Simulation summary

- SiH2(NMe2)2 adsorbed on bare Ru(0001), coverage 0.99 per nm², intact: r²SCAN+rVV10 (remark: at best metastable, as a reacted form is lower in r2SCAN+rVV10) minimum H-Ru distance between adsorbate H and surface Ru 2.10 Å, largest change in C-H bond length on adsorption 0.033 Å, largest change in Si-N bond length on adsorption 0.020 Å, largest change in C-N bond length on adsorption -0.015 Å